Calculated properties

Calculations on an unsaturated As bond with As, Ga and In back-bonds, one each, near the interface of Al2O3 on As-terminated In0.5Ga0.5As(001) (1.4 Å into the In0.5Ga0.5As from interface 2, the lower As-terminated (001) face of In0.5Ga0.5As against Al2O3, total charge 0, reaction: among the atoms of As• + H2S, a step that forms As-S) with HSE06 hybrid DFT (remark: one path at one site in one model; the start was held apart, and is no minimum; not checked against measurements) yield a relative energy of the initial state (zero: separated neutral dangling bond and H2S gas molecule) of 0.07 eV.
Calculations on a Si dangling bond (backed by two Si and one Ge, a centre of the Pb family) near the interface of SiO2 on Si0.75Ge0.25(001) coherently strained to Si (0.9 Å into the Si0.75Ge0.25 from interface 1, total charge 0, reaction: Si• + H2S → Si-SH + H) with HISS (remark: one path at one site in one model; the bonds that change differ from those named; the released atom ends up bonded, not free; an end point may not be fully relaxed; not checked against measurements) yield a relative energy of the initial state (zero: separated neutral dangling bond and H2S gas molecule) of 0.62 eV, an apparent reaction barrier measured from the isolated neutral dangling bond and gaseous H2S of 1.16 eV and an energy of the reaction-path end point relative to the neutral dangling bond and H2S at infinite separation of 0.14 eV.